| compound | symmetry | method | remark | result |
|---|---|---|---|---|
| SrBiAsS6 | P312 | DFT-PBEsol | doubtful: the cell and its end members may not have kept one structure | formation energy referenced to the P-31m phases of SrBi2S6 and SrAs2S6 11.71 meV/atom |
| monoclinic Ca6Sc2N2Bi3Sb | No. 5 | optB88-vdW | doubtful: it includes the strain energy of another functional's geometry | formation energy referenced to the Immm phases of Ca3ScNSb2 and Ca3ScNBi2 0.873 meV/atom |